Computed values

[r2SCAN meta-GGA] TiSiO₄ (titanium orthosilicate) (Cmmm, No. 65): highest zone-centre vibration of the computed cell = 874.4 cm⁻¹
[DFT (PBEsol)] AgAuSe (P2₁/m, No. 11): highest zone-centre vibration of the computed cell = 231.4 cm⁻¹
[r2SCAN meta-GGA] Hg₃K₃Rb₃Se₂Te (Imm2, No. 44): highest zone-centre vibration of the computed cell = 119.1 cm⁻¹, energy of mixing from RbKHgTe and RbKHgSe in the F-43m structure = -0.257 meV/atom
[HSE06 hybrid DFT] As₂CuHg₂O₈ (P1̄, No. 2): highest zone-centre vibration of the computed cell = 867.6 cm⁻¹, largest spin moment on one atom = 0.758 μB
[r2SCAN meta-GGA] SnGeSi (Cm): highest zone-centre vibration of the computed cell = 426.2 cm⁻¹, energy of mixing from Ge2Si and Sn2Si in the Imma structure = 7.900 meV/atom
[DFT (PBEsol)] MgCdTeS (Pm): highest zone-centre vibration of the computed cell = 335.9 cm⁻¹, energy of mixing from MgCdTe2 and MgCdS2 in the Pm structure = 11.12 meV/atom
[r2SCAN meta-GGA] Al₃NO₆PSc₃ (Cm, No. 8): highest zone-centre vibration of the computed cell = 718.0 cm⁻¹
[PET-MAD-S 1.6 (machine-learned potential)] HfO₂ (hafnium oxide) (Pa3̄, No. 205), on the lattice of PtO2: highest zone-centre vibration of the computed cell = 833.4 cm⁻¹
[B3LYP+SOC] Fr2BaPbF6 (R3): highest zone-centre vibration of the computed cell = 379.7 cm⁻¹, energy of mixing from FrPbF3 and FrBaF3 in the R3c structure = 4.183 meV/atom
[DFT (PBEsol)] BrIK (C2/m, No. 12): highest zone-centre vibration of the computed cell = 184.1 cm⁻¹, energy of mixing from KBr2 and KI2 in the C2/m structure = -39.03 meV/atom
[EAM (force field)] AgNi₅ (Cmmm, No. 65): highest zone-centre vibration of the computed cell = 285.5 cm⁻¹
[PET-OMat-S (machine-learned potential)] Ba₄S₈SiSn (Pm, No. 6): highest zone-centre vibration of the computed cell = 498.4 cm⁻¹
[r²SCAN+D3(BJ)] AsS₄Sc (P1̄, No. 2): highest zone-centre vibration of the computed cell = 455.7 cm⁻¹
[DFT (PBEsol)] Be₂GeP₃SbSi (P1, No. 1): highest zone-centre vibration of the computed cell = 597.0 cm⁻¹, energy of mixing from Be2Ge2P3Sb and Be2Si2P3Sb in the C2 structure = 0.309 meV/atom, shear modulus (Hill average) = 58.55 GPa, Young's modulus (Hill average) = 142.2 GPa, Poisson's ratio (Hill average) = 0.214, longitudinal speed of sound in a polycrystal = 6.566 km/s
[PET-OMat-S (machine-learned potential)] BaAuAgSn2 (F222): highest zone-centre vibration of the computed cell = 153.7 cm⁻¹
[r2SCAN meta-GGA] AsGa₂Mg₄N₈P (Pm, No. 6): highest zone-centre vibration of the computed cell = 904.8 cm⁻¹, energy of mixing from Mg2GaPN4 and Mg2GaAsN4 in the Pmn21 structure = 4.605 meV/atom
[HSE06 hybrid DFT] RhSn2 (I4/mcm): highest zone-centre vibration of the computed cell = 237.9 cm⁻¹
[MACE-MPA-0 (machine-learned potential)] Ge₄PbSn (Cm, No. 8): highest zone-centre vibration of the computed cell = 231.9 cm⁻¹, energy of mixing from SnGe2 and PbGe2 in the Imma structure = 12.83 meV/atom
[HSE06 hybrid DFT] KAlS2 (Ama2): highest zone-centre vibration of the computed cell = 543.2 cm⁻¹
[rVV10] TaOI₃ (tantalum oxytriiodide) (C2/m, No. 12): highest zone-centre vibration of the computed cell = 411.1 cm⁻¹
[r2SCAN meta-GGA] AsIn₆P₄Sb (Cm, No. 8): highest zone-centre vibration of the computed cell = 321.4 cm⁻¹, energy of mixing from In3P2As and In3P2Sb in the Cm structure = 2.830 meV/atom
[DFT (PBEsol)] Ag₂FrRbSe₂ (C2/m, No. 12): highest zone-centre vibration of the computed cell = 175.4 cm⁻¹
[HSE06 hybrid DFT] I₆InK₃Tl₂ (Cm, No. 8): highest zone-centre vibration of the computed cell = 104.8 cm⁻¹, energy of mixing from KTlI2 and KInI2 in the R3m structure = -0.004 meV/atom
[SevenNet-l3i5 (machine-learned potential)] Mg3CuO4 (Pm-3m): highest zone-centre vibration of the computed cell = 536.6 cm⁻¹
[DFT (PBEsol)] ordered Si₀.₂₅Ge₀.₇₅ (Imm2, No. 44): highest zone-centre vibration of the computed cell = 388.0 cm⁻¹, energy of mixing from Si and Ge in the P63/mmc structure = 8.685 meV/atom
[DFT (PBEsol)] RbKSSe (P3m1): highest zone-centre vibration of the computed cell = 358.6 cm⁻¹
[PET-OMAD-S (machine-learned potential)] BaBrPb₃SbSe₂ (Immm, No. 71): highest zone-centre vibration of the computed cell = 159.0 cm⁻¹
[r2SCAN meta-GGA] Zn2SnGe2O8 (C2/m): highest zone-centre vibration of the computed cell = 732.0 cm⁻¹
[vdW-DF-cx] Br₂Cl₄InTl (P1, No. 1): highest zone-centre vibration of the computed cell = 250.9 cm⁻¹, energy of mixing from TlCl2Br and InCl2Br in the Cm structure = 0.069 meV/atom
[GFN1-xTB (tight binding)] InAs (indium arsenide) (Cmc2₁, No. 36): highest zone-centre vibration of the computed cell = 232.2 cm⁻¹
[r²SCAN+D3(BJ)] AuBrSe (P1̄, No. 2): highest zone-centre vibration of the computed cell = 256.6 cm⁻¹
[PET-OMat-S (machine-learned potential)] Mg5CdTe2SSe3 (Pmm2): highest zone-centre vibration of the computed cell = 287.9 cm⁻¹